Calculated properties

Formula & Space group & System & Functional & Remark & Result \\
\hline
aqueous cleavage of the Hf-O bond of HfF$_{3}$-OSi(OH)$_{3}$ (a cluster model of a silicate of Hf) by water & - & 3 extra explicit H2O, pure water, hydrolysis reaction & ωB97M-V/SMD//B3LYP-D4 & this method missed its lab check; the metal has fewer neighbors than in many solids, so may react far more easily than its film; the metal may hold too few waters; ωB97M-V's barriers on metals are below measured ones; forms with a further bridge, which can be much lower, were left out & gas-phase electronic contribution to the activation free energy at 25 °C 4.9 kJ mol⁻¹; implicit solvation term in ΔG‡ (25 °C) 52.6 kJ mol⁻¹; zero-point correction to the Gibbs free energy barrier at 25 °C -2.4 kJ mol⁻¹; ΔH$_{therm}$ contribution to ΔG‡(25 °C) -2.1 kJ mol⁻¹; contribution of the entropy of activation to ΔG‡ at 25 °C (−TΔS‡) 5.3 kJ mol⁻¹ \\
amorphous SiO2 with 4.1 OH per nm² & - & band of the antisymmetric Si-O stretch of O bonded to two Si (mixed with the O-C stretch of CH3 bonded to O; one mode per cell) at the reacting site after the step O-H* + Si(nPr)(OMe)3 → O-Si(OMe)3* + C3H8, 1.5 nm² cell & r2SCAN+rVV10 & such values missed their lab check in r2SCAN+rVV10; one small patch, and a learned potential made the glass; the product may have lower forms & harmonic vibrational wavenumber ν̃ 1136 cm^-1; harmonic frequency with H replaced by D 1151 cm^-1 \\
a 6-layer stack of WSe2 in AbA BcB CaC AbA BcB AbA stacking & - & sites lettered from the bottom, anions in capitals & optB86b-vdW & not checked against measurements & change in average atomic-site electrostatic potential from layer 1 to layer 2 (numbered from the bottom up) -41.0 mV; change in average atomic-site electrostatic potential from layer 2 to layer 3 (numbered from the bottom up) -50.6 mV; change in average atomic-site electrostatic potential from layer 3 to layer 4 (numbered from the bottom up) -50.5 mV; change in average atomic-site electrostatic potential from layer 4 to layer 5 (numbered from the bottom up) -48.8 mV; change in average atomic-site electrostatic potential from layer 5 to layer 6 (numbered from the bottom up) 39.1 mV \\
RhCl(PF3)2 adsorbed on Rh(111) precovered with 23.5 B per nm² & - & 1.57 nm² cell & rev-vdW-DF2 & the surface itself rearranges; a bond is so stretched that an adsorbate may be little more than its pieces; the layer rearranges into a higher form than its reference, and a lower one may exist; it may split as it lands; the layer has a lower arrangement that the search missed; the search may have missed a lower arrangement of the layer & minimum adsorbate–surface Rh–B distance 2.17 angstrom; shortest bond from adsorbate Rh to surface Rh 2.95 angstrom; minimum adsorbate–surface Cl–B distance 1.82 angstrom; d$_{max}$(Rh-P) within the adsorbate 2.31 angstrom; d$_{max}$(F-P) within the adsorbate 1.58 angstrom \\
gaseous BBr3(NHMe2) & - & name: tribromo(dimethylamine)boron & ωB97X-D3(BJ) & - & length of the shortest bond between central B and ligand Br 1.986 angstrom; maximum B–Br distance (central atom to ligand) 1.997 angstrom; B–N separation 1.620 angstrom; min ∠Br-B-Br 109 degrees; largest angle subtended at B by two Br atoms 112 degrees; smallest bromine–boron–nitrogen angle 107 degrees \\
H at an interstitial site in amorphous In-Ga-Zn oxide (In:Ga:Zn = 2:2:1 at. ratio) & - & model 6 (168 atoms/cell) & r2SCAN + transition-state theory & a learned potential made the glass; not checked against measurements & D$_{H}$/D$_{D}$ at 100 °C 2.7; D$_{H}$/D$_{D}$ at 300 °C 1.3; D$_{H}$/D$_{D}$ at 400 °C 1.2 \\
hexagonal La2O3 & P-3m1 & N on O's site next to Y on La's site, charge 0, spin 1/2, on the O site with 6 La at a mean 2.73 Å, about Cs symmetry, nucleus: La with 6 O at 2.36 to 2.76 Å and 1 N at 2.77 Å, 2.77 Å from the atom with the most spin, mean of 2 alike & HSE06 & - & net unpaired spin inside the atomic Voronoi polyhedron 0.009 electrons; PAW-sphere s spin population of the atom 0.001 electrons; spin-up minus spin-down p occupation in the atom's PAW sphere 0.004 electrons; f-electron spin density integrated over the atomic PAW sphere 0.002 electrons \\
ferroelectric orthorhombic HfO$_{2}$ & - & Y–Sr defect pair ($\mathrm{Y_{Hf}}$–$\mathrm{Sr_{Hf}}$), charge 0, spin 1/2, about C1 symmetry, nucleus: O with 3 Hf at 2.06 to 2.22 Å and 1 O at 2.33 Å, 2.33 Å from the atom with the most spin & r2SCAN on HSE06 geometries & a lower, rearranged state exists; the electron may be partly the host's own; in a test radical the isotropic part was over 25% off the all-electron value & a$_{iso}$(¹⁷O) -50.7 MHz; anisotropic part b of the ¹⁷O hyperfine interaction (A∥ = a$_{iso}$ + 2b) -40.8 MHz \\
O vacancy near an interface of the HfO$_{2}$/SiO$_{2}$/Si(001) stack & - & 1.8 Å into the amorphous HfO2 from interface 3, the second interface of SiO2 with HfO2, at a site bonded to 3 Hf, Fermi level at the VBM of Si, against O2 molecules & HSE06 & one site in one model; a lower structure may be missing; not checked against measurements & ΔE$_{f}$, charge state +2 4.52 eV \\
a-GaZnO (Ga:Zn = 1:2) & - & O atom (bonded to 2 Ga and 2 Zn; 3.53 Å from the defect) at an O vacancy holding one H (charge -1; as H on metal; the missing O was bonded to 1 Ga and 3 Zn; nearest metals Zn at 1.3 Å, Ga at 1.7 Å, Zn at 2.0 Å, Zn at 2.1 Å and Zn at 3.2 Å) & r2SCAN & such values missed their lab check; a learned potential made the glass; it may ionize in a larger cell; metals trap two of the electrons, and in HSE06 such forms are almost never as stable as charge +1 & NQCC C_Q for ¹⁷O 4.23 MHz; electric field gradient asymmetry parameter 0.09 \\
the aqueous cleavage of the Al-N bond of AlF2(H2O)-NHAl(OH)2(H2O) (a cluster model of AlN) by HF with H3O⁺ & - & 3 further explicit waters, etchant at 1 mol/L, its parts already together, a path on which the metal first binds the new group & ωB97M-V/C-PCM//B3LYP-D4 & this method missed its lab check; the metal has fewer neighbors than in many solids, so may react far more easily than its film; the metal may hold too few waters; ωB97M-V's barriers on metals are below measured ones; forms with a further bridge, which can be much lower, were left out & Gibbs free energy of activation ΔG‡ at 25 °C for the greatest climb from the reactants or any previously reached minimum 39.8 kJ mol⁻¹; log10 of the Eyring rate constant per bond (s⁻¹) at 25 °C and 1 M preassociated etchant 5.8 \\
N vacancy near the interface of Si$_{3}$N$_{4}$ on the polar faces of Al$_{0.25}$Ga$_{0.75}$N & - & 5.9 Å into the Al0.25Ga0.75N from interface 2, the N face, (000-1), of Al0.25Ga0.75N against Si3N4, total charge +1, reaction: the N vacancy + H2 → 2 H on its cations & r2SCAN & one path at one site in one model; the start is hardly a minimum; only H's modes are counted, with one too many at the saddle; not checked against measurements & ZPE correction to the forward barrier (H) -0.015 eV; zero-point energy correction to the forward activation energy, with deuterium -0.011 eV; ZPE correction to the reverse activation energy (H) 0.035 eV; zero-point energy correction to the reverse barrier for deuterium 0.025 eV; reaction ZPE change, products minus reactants, with ¹H -0.050 eV; zero-point energy contribution to ΔE of reaction, with deuterium -0.036 eV \\
Ge-I & - & Te at a substitutional site ($\mathrm{Te_{Ge}}$), defect charge +1, spin magnetic moment 1 μ$_{B}$ & HSE06 & from a small supercell, whose images affect the defect strongly & distance between Te and its nearest Ge neighbour 2.70 angstrom; Te–Ge stretching force constant for the nearest Ge atom 4.6 eV/Å²; 2nd to 4th shortest Te–Ge interatomic distance 2.71 angstrom; Te–Ge stretching force constant for the 2nd to 4th nearest Ge atoms 3.6 eV/Å² \\
Ga-doped wurtzite CdS (P6₃mc) with Ga on 1.39% of the Cd sites (2.8×10²⁰ cm⁻³) & - & neutral dopant repeated periodically, cell clamped at the dopant-free r2SCAN+rVV10 lattice, SO coupling ignored & LAK on r2SCAN geometries & the same calculation in HSE06 missed its lab check & computed shift in bandgap energy from the undoped to the doped crystal (host-like band edges) -0.030 eV \\
amorphous oxide with a metal composition of In:Ga:Zn = 3:2:1 & - & In atom (with a share of the trapped electrons; neighbours O at 2.10, 2.15, 2.20 and 2.30 Å; nearest metal In at 2.84 Å; 2.21 Å from the defect) at an O vacancy holding one H (charge -1; as H on metal; the missing O was bonded to 1 In, 1 Ga and 1 Zn; nearest metals Zn at 1.9 Å, Ga at 1.9 Å, In at 2.2 Å, Ga at 3.2 Å and In at 3.7 Å) & r2SCAN ΔSCF & not checked against measurements; a learned potential made the glass; metals trap two of the electrons, and in HSE06 such forms are almost never as stable as charge +1; without the cell's charged background, about 0.2 eV higher per unit of positive charge & In 3d BE shift vs. mean In BE of the defect-free film -0.36 eV \\
amorphous In-Ga oxide (In:Ga = 1:5) & - & O atom (bonded to 1 In and 3 Ga at 1.87 to 2.65 Å), defect-free, quenched sample 3 & r2SCAN & such values missed their lab check; a learned potential made the glass & NQCC C_Q for ¹⁷O 2.93 MHz; electric field gradient asymmetry parameter 0.50 \\